Simulation summary

| Formula | Space group | Case | Method | Remark | Result |
|---|---|---|---|---|---|
| CsScP2S6 | P312 | - | DD-r2SCANH with spin-orbit coupling | - | Eg^dir − Eg (DD-r2SCANH) 0.07 eV |
| ZnNiO2 | #166 | temperature: 300 | r2SCAN+U | without scattering by spins | maximum directional κL at room temperature from the r2SCAN+U phonon Boltzmann transport equation 12.36 W/(m K); average κL at room temperature without isotope scattering (r2SCAN+U, phonon BTE) 12.60 W/(m K); κph,a (300 K, r2SCAN+U BTE) 12.32 W/(m K); κ_lat,b (300 K, BTE, r²SCAN+U) 12.32 W/(m K); c-axis lattice thermal conductivity at room temperature from the Boltzmann transport equation with r2SCAN+U 12.36 W/(m K) |
| Cs2TlSb7(011) surface | #2 | - | r2SCAN+rVV10 | perhaps lowered by a distortion | E_surf 0.16 J/m² |
| Li2Si2O5 | #37 | - | HSE06 hybrid DFT | - | theoretical direct band gap 7.24 eV |
| MnCo3 | P63/mmc | - | r2SCAN meta-GGA | - | formation enthalpy 0.08 eV atom⁻¹ |
| MgCdZnAs2 | #142 | - | r2SCAN meta-GGA | - | D_calc 5.06 g cm⁻³; formation energy with respect to competing phases 19 meV atom⁻¹; E_coh 2.39 eV atom⁻¹ |
| Hf6Fe16Ga7 | #139 | - | r2SCAN meta-GGA | - | formation enthalpy -0.19 eV atom⁻¹ |
| GeSiS3 | #14 | - | r2SCAN+rVV10 | - | D_calc 2.83 g cm⁻³; formation energy with respect to competing phases 26 meV atom⁻¹; E_coh 4.15 eV atom⁻¹ |
| BaY2Si2O8 | #143 | - | r2SCAN meta-GGA | - | net spin moment 0.00 μB/atom |
| Li2AuAlAs2 | #122 | - | HSE06 hybrid DFT | - | net spin moment 0.00 μB/atom |
| GaAl2P3 | #9 | - | HSE06 hybrid DFT | - | theoretical direct band gap 2.63 eV |
| ZrSn2Se4(100) surface | #55 | - | r2SCAN meta-GGA | - | E_surf 0.07 J/m² |